{"compound": "wurtzite GaN", "space_group": "P63mc", "system": "In on Ga's site next to Zn on Ga's site, charge 0, spin 1/2, about Cs symmetry, nucleus: Ga with 4 N at 1.94 to 1.96 Å, 1.94 Å from the atom with the most spin", "method": "PBEsol on HSE06 geometries", "⁶⁹Ga quadrupole coupling constant [MHz]": 8.60, "Voronoi spin population of the atom [electrons]": -0.002}
{"compound": "MgO", "space_group": "Fm-3m", "system": "S on O's site next to a vacancy of O, in the lowest form on its migration path", "method": "r2SCAN", "remark": "not checked against measurements", "minimum eigenvalue of the elastic dipole tensor P(q = +2), electron chemical potential at the VBM (positive for a defect that expands the host) [eV]": 19.7, "intermediate principal value of the elastic dipole tensor (positive = expansive) for charge state +2, Fermi level at the VBM [eV]": 24.4, "largest elastic dipole eigenvalue at charge +2, Fermi energy at the valence-band maximum (positive if the lattice expands) [eV]": 27.1}
{"compound": "Au at the coincidence interface of Cu(111) with β-Si3N4(0001)", "system": "one solute atom per 0.50 nm², matched at 9:1 surface cells, rotated by 0°, Si3N4 strained by -0.3% and -0.3%", "method": "PBEsol", "remark": "the same calculation in r2SCAN missed its lab check; an idealized interface, with no sites tried inside the Si3N4; the fracture surfaces are metastable; the conductor would break within itself first; includes a transfer of charge that parted faces wouldn't have", "Rice-Wang ΔW_sep per solute, solute retained on the cleaved Si₃N₄ surface (< 0 embrittling) [eV]": 0.84}
{"compound": "α-cristobalite SiO₂(101) surface with 4.9 single silanol groups/nm²", "system": "reaction Si-O-H* + GaMe3 → Si-O-GaMe2* + CH4 (next cycle's ligand exchange; following O-H* + SiCl4 → O-SiCl3* + HCl and then O-SiCl3* + H2O → O-SiCl2(OH)* + HCl and then O-SiCl2(OH)* + H2O → O-SiCl(OH)2* + HCl and then O-SiCl(OH)2* + H2O → O-Si(OH)3* + HCl; the grafted Si is bonded to one O of the surface), in-plane supercell area of 1.63 nm²", "method": "HSE06-D3(BJ)//r2SCAN+rVV10", "calculated thin-slab E_g including surface states prior to reaction [eV]": 7.65, "vacuum-referenced highest occupied level of the unreacted slab [eV]": -8.90, "lowest unoccupied orbital energy of the unreacted slab on the vacuum scale [eV]": -1.25, "calculated E_LUMO − E_HOMO of the thin slab in the TS configuration (surface states counted) [eV]": 6.11, "calculated final-state band gap E_g of the thin slab (with surface states, without any gas-phase product) [eV]": 6.12, "highest occupied level of the slab relative to the vacuum level after the reaction and removal of any gaseous product [eV]": -7.52}
{"compound": "bare Si(100)-p(2×2) surface with asymmetric dimers", "system": "one impact of a neutral 50 eV Xe atom, 0° off normal, aimed 0.1 Å from the uppermost Si, initial line of flight 0.10 Å from top Si and 1.82 Å from Si at depth 1.4 Å, T_sub = 0 K", "method": "r2SCAN+rVV10 on r2SCAN geometries", "remark": "not checked against measurements; the slab is thin for this impact; not converged with the k-mesh; one trajectory, not a mean", "post-impact energy change, relaxed slab holding the Xe plus departed species at rest, referenced to the pristine slab plus free projectile [eV]": 15.25}
{"compound": "thermal ALD of Mo on Mo(110) from MoCp2Cl2, then O3, then H2", "system": "doses: 10 Pa for 2 s then 100 Pa for 10 s then 100 Pa for 10 s, with 5 s purges", "method": "a mean-field microkinetic model on RPBE//rev-vdW-DF2 (worse than guessing on published processes)", "remark": "this model missed its lab check; the precursor already loosens a ligand as it lands; the model has no sink for the precursor's carbon, so any that stays limits growth; saturation is unsure, as dense layers rebuild the surface; no growth of Mo, with solid Mo4O11 favoured; that may be false, as this functional puts deposition too far uphill", "net growth per cycle of molybdenum at a deposition temperature of 200 °C [atoms/nm²]": 0.00, "net growth per cycle of molybdenum at a deposition temperature of 300 °C [atoms/nm²]": 0.00}
{"compound": "P on Ti's site in amorphous Ti47N33O20", "system": "mean over sites", "method": "r2SCAN", "remark": "not checked against measurements; a learned potential made the glass", "E_sub with μ_P and μ_Ti set to the bulk elements [eV]": 3.58}
{"compound": "baddeleyite-type HfO₂", "system": "Ba substituting for Hf (Ba_Hf), charge -1, spin 1/2, about C1 symmetry, nucleus: O with 3 Hf at 2.05 to 2.12 Å, 2.66 Å from the atom with the most spin", "method": "PBEsol on HSE06 geometries", "remark": "this charge is never the stable one", "isotropic hyperfine parameter a for ¹⁷O [MHz]": -5.00, "anisotropic ¹⁷O hyperfine coupling constant b (A∥ = a + 2b) [MHz]": -5.72, "C_Q(¹⁷O) [MHz]": -0.48, "Voronoi spin population of the atom [electrons]": 0.035}
{"compound": "bixbyite In₂O₃", "system": "C–Ti defect pair (C_O–Ti_In), charge +2, spin 1/2, on the In site with 6 O at a mean 2.19 Å, about C1 symmetry, nucleus: In with 5 O at 2.13 to 2.22 Å and 1 C at 2.46 Å, 2.46 Å from the atom with the most spin", "method": "HSE06", "remark": "the isotropic part lacks core polarization", "principal ¹¹⁵In hyperfine coupling constant of smallest magnitude [MHz]": 289, "¹¹⁵In A-tensor principal component (middle in magnitude) [MHz]": 291, "¹¹⁵In hyperfine A-tensor eigenvalue with the largest absolute value [MHz]": 374}
{"compound": "cubic Y₂O₃", "system": "Ge–O defect pair (Ge_Y–Oᵢ), charge 0, spin 1/2, on the Y site with 6 O at a mean 2.28 Å, about C1 symmetry, nucleus: O with 4 Y at 2.24 to 2.38 Å and 1 O at 2.56 Å, 2.56 Å from the atom with the most spin", "method": "r2SCAN on HSE06 geometries", "remark": "this charge is never the stable one", "C_Q(¹⁷O) [MHz]": -1.43, "Voronoi spin population of the atom [electrons]": 0.049}
{"compound": "monolayer TiOF₂ in the NbOI₂ structure", "system": "optimized after seeding polar displacements", "method": "LDA", "remark": "not checked against measurements; the polar form is unstable; another form is lower than the polar one", "absolute VBM position (referenced to the vacuum above) [eV]": -8.171, "conduction band minimum relative to the top vacuum level [eV]": -5.408}
{"compound": "Ni₂Al₃", "space_group": "P-3m1", "system": "Co impurity, chemical potentials bounded by the elemental phases or spontaneous vacancy formation, competing compounds not considered", "method": "r2SCAN", "remark": "this method missed its lab check; this route is in doubt", "equilibrium E_a for Al-vacancy-assisted diffusion from the ground-state site, Ni-rich [eV]": 3.30, "equilibrium activation energy for diffusion by the Al vacancy mechanism, relative to its most stable site (Al-rich limit) [eV]": 7.03}
{"compound": "HfZrO₄", "space_group": "Pc", "system": "N–Ta defect pair (N_O–Ta_Hf), polar orthorhombic phase, Hf and Zr in alternate (001) planes, charge +1, spin 1/2, on the O site with 2 Hf and 1 Zr at a mean 2.11 Å, about C1 symmetry, nucleus: Ta with 1 N at 2.00 Å and 6 O at 2.01 to 2.17 Å, part of the defect, 2.0 Å from the atom with the most spin", "method": "PBEsol on HSE06 geometries", "remark": "this charge is never the stable one", "Voronoi spin population of the atom [electrons]": -0.008}
{"compound": "Ru(cyclo[CH2CHCHCHCHCH]) adsorbed on Ru(0001) precovered with 3.9 CO per nm²", "system": "in-plane cell area 1.02 nm²", "method": "rev-vdW-DF2", "remark": "this method missed its lab check on clean surfaces; it binds differently on the clean surface", "adsorption energy difference from the bare surface (positive if weaker) [eV]": 0.00}
{"compound": "A-La₂O₃", "system": "Cu substituting for La (Cu_La), charge +2, spin 1, about C1 symmetry, nucleus: O with 5 La at 2.67 to 2.78 Å and 2 O at 2.95 to 2.98 Å, with the most spin, mean of 2 alike", "method": "DD-PBE0 on HSE06 geometries", "remark": "a lower, rearranged state exists", "isotropic hyperfine parameter a for ¹⁷O [MHz]": -19.2, "anisotropic ¹⁷O hyperfine coupling constant b (A∥ = a + 2b) [MHz]": -63.3, "C_Q(¹⁷O) [MHz]": -15.9, "Voronoi spin population of the atom [electrons]": 0.887}
{"compound": "IrAl", "space_group": "Pm-3m", "system": "(111) facet, slab thickness 15.5 Å, stepped cleavage surface, lateral cell dimensions 4.23 × 7.33 Å, Al at depth 0.52 Å from the uppermost atom", "method": "r2SCAN", "remark": "r2SCAN probably overstates the clean faces' magnetism", "net Bader charge [e]": 1.86, "d_min(Al-Ir) [Å]": 2.527, "site-resolved magnetic moment [μB]": 0.00}